We ran HSE06-D3(BJ)//r2SCAN+rVV10 with a CCSD(T) cluster correction on the etch step (*O)3SiF + ClF3(g) → (*O)2SiF2 + *OClF2 (ClF3 breaking the Si-O back bond) on a-SiO2 with 4.1 F atoms/nm² (at the Si atom initially bonded to one F (1.56 Å) and three O (1.61, 1.62, 1.64 Å), 1.64 Å bond cleaved, 1.45 nm² surface cell) (remark: not checked against measurements; one patch of a glass that a learned potential made; one site of one small amorphous model; the surface is metastable, as it has a lower form) and found that its adsorption energy before reaction (negative if bound) is -0.39 eV and its reaction energy (from the separated reactants to the product) is -1.24 eV.
We ran rev-vdW-DF2//r2SCAN+rVV10 on the etch step (*Si)3CH + F(g) → (*Si)3C• + HF(g) (F• taking H) on 4H-SiC(000-1):H (1 ML, one H per top C atom) (0.98 nm² supercell) (remark: not checked against measurements; on the hexagonally stacked one of this polytype's two terraces; the gas has taken charge in one state, which semilocal DFT tends to put too low) and found that its adsorption energy before reaction (negative if bound) is -2.02 eV.
When the reaction O-H* + Si2Cl6 → O-Si(SiCl3)Cl2* + HCl (first ligand exchange; SiCl3 = trichlorosilyl) on GaAs(110), with one OH on each top Ga and one H on each top As (1.35 nm² cell) is calculated with RPBE//r2SCAN+rVV10 (remark: not checked against measurements), the adsorption energy before reaction (negative if bound) is 0.73 eV, the reaction energy (from the separated reactants to the separated products) is 0.00 eV, the reaction energy (from the separated reactants to the adsorbed products, before desorption) is 0.05 eV and the desorption energy of the gaseous product is -0.05 eV.
When the etch step (*Si)2(*SiH)SiBr + HBr(g) → (*Si)(*SiH)SiBr2 + *SiH (HBr breaking the Si-Si back bond) on (2×1)-reconstructed Si(100) surface with each dimer atom capped by a single H (cell area 1.18 nm²) is calculated with RPBE//r2SCAN+rVV10 (remark: not checked against measurements), the adsorption energy before reaction (negative if bound) is 0.02 eV and the reaction energy (from the separated reactants to the product) is 0.51 eV.